DFT results

LAK + Landauer transport gives Ti in fcc Cu (at the Σ3 (111)[1$\bar{1}$0] coherent twin STGB) (sitting substitutionally on Cu positions, solute excess counted as 1.51 solute atoms per nm²) (remark: the same calculation in r2SCAN missed its lab check on pure metals' clean boundaries; the solute hardly binds there; the solute's site lies off the boundary plane; may not be converged) a Δγ$_{GB}$ (specific resistance change from the clean GB) of 0.248 fΩ m², a specific resistance of 0.274 fΩ m², an average electron reflection coefficient of 23.4 % and an area-normalised Landauer conductance, G/A of 0.8551 ×10¹⁵ S/m². r²SCAN-D4//PBE0-D3(BJ) predicts that the gas-phase reaction Pt(CH2CHCH2)2 → Pt + CH2CHCH2CH2CHCH2 (remark: the same calculation in ωB97M-V missed its lab check on main-group barriers; the saddle lies below the separated products; the products need a change of spin) has a ΔH‡ at 298 K for one step of 213.9 kJ mol⁻¹. HSE06-D3(BJ)//r²SCAN+rVV10 with a CCSD(T) cluster correction predicts that the etch step (*N)3Si(NH2) + HF(g) → (*N)3SiF + NH3(g) (HF replacing NH2) on β-Si$_{3}$N$_{4}$(10$\bar{1}$0) (NH$_{2}$: 4.5 nm⁻², NH: 4.5 nm⁻²) (1.32 nm² supercell) (remark: r2SCAN+rVV10 missed its lab check on barriers; a higher saddle may lie on the way; the saddle covers only a later part of the step; the saddle covers only part of the step) has a reverse barrier height measured from the adsorbed product state of 1.75 eV. r²SCAN+rVV10 gives the etch step *In + *OH + HF(g) + H2O(g) → *In-F + H2O(g) + H2O(g) (HF turning OH into H2O, with H2O as the proton's relay, with its F going to In) on a-InGaZnO$_{4}$ with 6.9 OH/nm² (surface unit cell of 1.16 nm²) (remark: one patch of a glass that a learned potential made; the saddle covers only a later part of the step; the surface is metastable, as it has a lower form) a Bader charge of the reacting In atom in the activated complex of 2.00 e, a Bader charge of the reacting Zn atom in the activated complex of 1.32 e and a Bader charge of the reacting F atom in the activated complex of -0.82 e. ωB97M-V/C-PCM//B3LYP-D4 gives the aqueous oxidation of the Si-Ge bond of Si(GeH3)(OH)2-GeH3 (a cluster model of SiGe) by ClO⁻ (3 further explicit waters, etchant at 1 mol/L, multistep oxidation) (remark: this method missed its lab check; ωB97M-V's barriers for Ge and SiGe are far above those from measured etch rates) an overall free-energy barrier ΔG‡ (25 °C, largest climb from the reactants or any earlier minimum) of 38.5 kJ mol⁻¹ and a log10 k (Eyring, per bond, k in s⁻¹, 25 °C, 1 M etchant) of 6.1. r²SCAN+rVV10 gives a free-standing (110) film of 8 cation layers cut from monoclinic (P21/c) HfO2 (with 3 H2O taken up on each face per 38 Å² cell) (remark: not checked against measurements) an ECoN in cation layer 1 from the surface (mean of both sides) of 6.6, an ECoN in cation layer 2 from the surface (mean of both sides) of 6.8, an ECoN in cation layer 3 from the surface (mean of both sides) of 6.7 and an ECoN in cation layer 4 from the surface (mean of both sides) of 6.8. HSE06 hybrid DFT predicts that N on O's site next to N on O's site in bixbyite In2O3 [Ia-3] (in its lowest form at each charge) (remark: not checked against measurements) has a ΔV$_{rel}$ (q = +2, E$_{F}$ = E$_{V}$) of 7.6 Å3 and an Ω$_{rel}$ for q = +2 with E$_{F}$ at the conduction-band minimum of 19.4 Å3. DFT-LDA predicts that a rutile TiO$_{2}$ supercell (8 formula units) containing 1 oxygen vacancy and 2 Y substituting for Ti (min-energy config. found, (001) film, 0% biaxial strain, SG Imm2, ideal rutile axes, a ≤ b, monodomain, 0 K, const. strain) (remark: the same calculation in r2SCAN+rVV10 missed its lab check; undoped rutile TiO2 comes out much too soft) has a mean static relative permittivity of 32.4, an out-of-plane ε(0) of 39.6, a total (electronic + ionic) dielectric constant along a of 28.9, a static ε$_{r}$ along b of 28.9 and a static dielectric constant along c of 39.6.